With r2SCAN, we obtain for ScHfGe4 (scandium hafnium germanide) (Amm2, No. 38) a shear modulus of 72 GPa and a Young's modulus (Y) of 175 GPa.
With r2SCAN, we obtain for Be3Sc2O3(BO3)2 (R3, No. 146) a shear modulus of 72 GPa and a Young's modulus (Y) of 189 GPa.
With r2SCAN+U, we obtain for Co4Cr16O39 (Pmm2) a shear modulus of 111 GPa.
Calculations on Cu3SbSe3 (Pnma) with r2SCAN+rVV10 yield a shear modulus of 22 GPa and a Young's modulus (Y) of 60 GPa.